## ordered Hf₀.₂Ti₀.₈S₂ [C2/m, No. 12]
r2SCAN+rVV10 results
minimum distance from S to its nearest neighbors: 2.402 Å
maximum distance from S to its first-shell neighbors: 2.527 Å

## KS₂Sb [C2/c, No. 15]
r2SCAN results
minimum distance from S to its nearest neighbors: 2.438 Å
maximum distance from S to its first-shell neighbors: 2.773 Å

## ordered Cd₀.₅Hg₀.₅S [C2, No. 5], +2.4% (010) biaxial strain
r2SCAN results
remark: doubtful: two programs disagree under PBEsol
minimum distance from S to its nearest neighbors: 2.405 Å

## iron chromium sulfide (FeCr₂S₄) [C2/m, No. 12]
r2SCAN results
minimum distance from S to its nearest neighbors: 2.214 Å
maximum distance from S to its first-shell neighbors: 2.443 Å